| Compound | Space group | System | Method | Result |
|---|---|---|---|---|
| trigonal GaAlBiSb | P3m1 | 4/4 SL | GGA-PBEsol | density 5.846 g/cm³; nearest-neighbor distance averaged over all atoms 2.692 Å; lattice parameter a 4.399 Å; lattice parameter c 28.98 Å; Bi–neighbour distance averaged over the 4 closest atoms 2.723 Å; Sb–neighbour distance averaged over the 4 closest atoms 2.681 Å |
| MoWB8 | Pmmm | 1 + 1 superlattice | GGA-PBEsol | density 7.225 g/cm³; nearest-neighbor distance averaged over all atoms 1.864 Å; lattice parameter a 2.951 Å; b-axis length 4.949 Å; lattice parameter c 5.765 Å; W–neighbour distance averaged over the 12 closest atoms 2.275 Å |
| orthorhombic ordered In0.5Al0.25Ga0.25As0.25Sb0.75 | Pmm2 | 1/1 SL | GGA-PBE | density 5.071 g/cm³; nearest-neighbor distance averaged over all atoms 2.663 Å; lattice parameter a 4.441 Å; b-axis length 8.952 Å; lattice parameter c 6.313 Å; Al–neighbour distance averaged over the 4 closest atoms 2.641 Å |
| trigonal CdHgZnS3 | P3m1 | - | GGA-PBEsol | density 5.689 g/cm³; nearest-neighbor distance averaged over all atoms 2.426 Å; lattice parameter a 4.009 Å; lattice parameter c 9.950 Å; S–neighbour distance averaged over the 4 closest atoms 2.470 Å |
| tetragonal Mn2Fe2CoNi | P4mm | 1/1 SL | GGA-PBEsol | density 8.551 g/cm³; nearest-neighbor distance averaged over all atoms 2.386 Å; lattice parameter a 2.774 Å; lattice parameter c 8.560 Å; Co–neighbour distance averaged over the 8 closest atoms 2.422 Å; Ni–neighbour distance averaged over the 8 closest atoms 2.446 Å |